DFT results

At the GGA-PBEsol level, TaMo3 (space group Cmmm) shows a calculated energy gap of 0.0 eV.